Ti-site Ir in rutile (titania) (charge +2, spin 3/2, about D2h symmetry, nucleus: Ti with 6 O at 1.93 to 2.06 Å, 3.63 Å from the atom with the most spin, mean of 4 alike) was studied in HSE06 hybrid DFT (remark: hardly checked against measurements for such a metal), where its principal ⁴⁷Ti hyperfine value (smallest in size) equals -0.44 MHz, its principal ⁴⁷Ti hyperfine value (middle in size) equals -0.47 MHz, its principal ⁴⁷Ti hyperfine value (largest in size) equals -0.90 MHz and its core-polarization part of the isotropic ⁴⁷Ti hyperfine coupling equals -0.03 MHz. C on O's site next to Ti on Zr's site in monoclinic ZrO2 in P21/c (charge +1, spin 1/2, on the O site with 3 Zr at a mean 2.09 Å, about C1 symmetry, nucleus: Ti with 1 C at 1.97 Å and 6 O at 1.98 to 2.28 Å, part of the defect, 1.97 Å from the atom with the most spin) was studied in HSE06 hybrid DFT (remark: transition-metal guests' couplings missed their lab check; this charge is never the stable one; much of the isotropic part may be the PAW potential's error; the orbital term is left out, and may be large), where its principal ⁴⁷Ti hyperfine value (smallest in size) equals 1.57 MHz, its principal ⁴⁷Ti hyperfine value (middle in size) equals -1.96 MHz, its principal ⁴⁷Ti hyperfine value (largest in size) equals 7.19 MHz and its core-polarization part of the isotropic ⁴⁷Ti hyperfine coupling equals 3.72 MHz.